beta-Ga$_2$O$_3$, $\mathrm{Mg_{Ga}}$–$\mathrm{Zn_{Ga}}$ center, charge 0, spin 1, on the Ga site with 4 O at a mean 1.84 Å and the Ga site with 6 O at a mean 2.00 Å, about C1 symmetry | r²SCAN on HSE06 geometries (remark: the ground state is unsure) | total spin-up minus spin-down population of the Ga atoms -0.04 electrons | total spin-up minus spin-down population of the Mg atoms 0.00 electrons | total spin-up minus spin-down population of the O atoms 2.02 electrons | total spin-up minus spin-down population of the Zn atoms 0.02 electrons